At the RPBE level, a CoPt2Cu(0001) slab (R-3m, #166) (remark: on the Cu side of (0001), next to Cu) shows a DFT-RPBE energy of side-by-side O2 dissociation products of -2.31 eV. At the RPBE level, a BaPtSb(10-11) slab (P-6m2, #187) (remark: on the Pt side of (10−11), next to Ba, Pt and Sb) shows a DFT-RPBE energy of side-by-side O2 dissociation products of -3.94 eV.